Relaxed structures from a DFT study of the aqueous cleavage of the Ta-O bond of TaO(OH)2-OTaO(OH)2 (a cluster model of Ta2O5) by HBr; 3 further explicit waters, its parts already together

They can include metastable forms and fragments. Learned potentials proposed many of the starting structures.

An intermediate (1 Br, 11 H, 10 O and 2 Ta atoms, singlet), relaxed in B3LYP-D4 in a continuum of water:
24
pbc="F F F"
O 2.297 -0.088 -3.023
Ta 1.679 0.064 -1.201
O 3.115 1.173 -0.564
O 2.481 -1.58 -0.535
O 0.578 -0.085 0.651
Ta -1.406 0.178 1.413
O -1.891 -0.942 -0.128
O -3.225 0.333 2.022
O -1.447 1.873 0.42
Br -0.38 1.839 3.339
O 0.382 1.441 -1.523
O -0.979 -1.173 2.709
O 0.005 -1.285 -1.913
H 3.083 2.142 -0.595
H 2.162 -2.305 0.02
H -0.496 -1.207 3.546
H -1.23 2.741 0.791
H -3.875 0.951 1.654
H -0.787 -1.236 -1.299
H -0.359 1.699 -0.925
H -2.824 -1.109 -0.331
H 1.048 -0.704 1.231
H 1.829 -0.494 -3.767
H 0.239 -2.223 -1.992
